[r2SCAN+rVV10] bismuth oxide (Bi2O3) (space group P-1), spin polarization neglected: enthalpy of formation = -1.3 eV/atom [lab value: Bi2O3 (P21/c): formation enthalpy = -1.183 eV/atom (298 K)]
[r2SCAN+rVV10] TiO(CO3) (space group P-1): calculated lowest direct bandgap = 2.58 eV
[DFT (r2SCAN)] intermetallic ZrNbAl (space group Pmmm): volume = 19 Å^3/atom
[DFT (r2SCAN)] intermetallic Ti2V5Al (space group P4/mmm): G-modulus = 73 GPa, Young's modulus E = 185 GPa
[DFT (r2SCAN)] palladium silicide (Pd8Si) (space group Cmcm): enthalpy of formation = -0.3 eV/atom
[a test of r2SCAN+U's magnetic order (no splitting calculated)] iron oxide (FeO) (space group C2/c): HSE06-calculated average altermagnetic (AM) splitting of opposite-spin bands = 0.000 eV
[r2SCAN+U] copper nickel oxide (Cu3NiO6) (space group R-3): volume = 9 Å^3/atom
[r2SCAN+rVV10] hafnium zirconium tin oxide (HfZrSnO6) (space group Pna21): volume = 12 Å^3/atom